Computed values

Compound; Symmetry; Case; Functional; Remark; Result
the Au vacancy on Au-terminated fluorite AuAl2(100); -; ideal cut, lowest-energy termination; r²SCAN + transition-state theory with r²SCAN vibrations; "this method missed its lab check on pure metals' adatoms; its lowest form is 2 × Au vacancy plus Au on Al's site plus Al adatom; a lower path may exist; this ideal face wouldn't be stable in equilibrium"; "log10 of the defect's own diffusion coefficient in cm²/s at 300 °C -10.8; log10 of the surface mass-transport diffusivity δD in cm³/s at 100 °C (stoichiometric crystal) -21.6; log10 of the surface mass-transport diffusivity δD in cm³/s at 300 °C (stoichiometric crystal) -16.9; log10 of the surface mass-transport diffusivity δD in cm³/s at 400 °C (stoichiometric crystal) -15.6"
OH on the (110) surface of tungsten; -; -; rev-vdW-DF2; -; "net Bader charge on the adsorbate -0.64 e; work function change on adsorption (one adsorbate per 1.14 nm²) -0.42 eV; highest harmonic wavenumber of the adsorbate 3610 cm-1"
Si; Fd-3m; In on Si's site at the Frank partial of interstitial type, Burgers vector 1/3⟨111⟩, line along ⟨110⟩, fault plane (111), core structure: 5/7 ring, with every atom fourfold, one defect per 15.4 Å of line; r²SCAN; -; "distance from In to its nearest atom (at the core, charge -1) 2.56 Å; Löwdin charge of In (at the core, charge -1) -0.05 e; distance of its best site from the core's centre (charge -1) 3.6 Å; excess Voronoi volume of its best site in the clean core (charge -1) 10.2 %"
bond scission in SiCl2F* yielding SiCl2* + F* on hexagonal MoSi2(10-11) terminated by Si atoms; -; -; rev-vdW-DF2; not checked against measurements; reaction energy (each species adsorbed separately) -0.24 eV